{"formula": "trigonal BiBO3", "sg": "P32, trigonal", "xc": "r2SCAN+rVV10", "formation energy per atom [eV atom⁻¹]": -2.0}